Formula & System & Functional & Remark & Result \\
\hline
isolated neutral V–Pb atom pair & lowest state found, impact parameter b = 0, vs. E$_{cm}$ & scalar-relativistic CCSD(T) & not checked against measurements; lacks spin-orbit coupling, which matters here & distance of closest approach (at 1 eV) 2.088 Å; distance of closest approach (at 3 eV) 1.939 Å; distance of closest approach (at 30 eV) 1.458 Å; distance of closest approach (at 100 eV) 1.162 Å \\
gas-phase dissociation PdCl2(PMe3)⁺ → PdCl2⁺ + PMe3 & - & ωB97M-V//ωB97X-D3(BJ) & not checked against measurements & dissociation energy at 0 K 4.99 eV \\
bare Ru(0001) surface & reaction Ru(tmm)(CO)3 → Ru(tmm)(CO)2* + CO* (Ru(tmm)(CO)3 = tricarbonyl(trimethylenemethane)ruthenium) at a full inhibitor layer of bis(dimethylamino)dimethylsilane (bound by SiMe2(NMe2)2 → SiC6H17N2* + ½ H2; 1.9 per nm²), 1.57 nm² surface unit cell, gas-phase pressure of 10 Pa & transition-state theory on rev-vdW-DF2//r2SCAN+rVV10 & not checked against measurements; from a constrained structure, not a true saddle; the inhibitors move aside, over an unknown barrier; the top may be a constrained point on the way into the layer; with estimated vibrations & log10 of the rate constant of the reaction from the adsorbed state in s⁻¹ (250 °C) -2.2 \\
Al–F bond cleavage (Al(CH$_{3}$CH(CH$_{2}$)CH$_{3}$)3F* → Al(CH$_{3}$CH(CH$_{2}$)CH$_{3}$)3* + F*) on the Al/Ir termination of IrAl(110) & - & rev-vdW-DF2 & this method puts whole depositions too far uphill; a bond is so stretched that an adsorbate may be little more than its pieces & reaction energy (each species adsorbed separately) 0.71 eV \\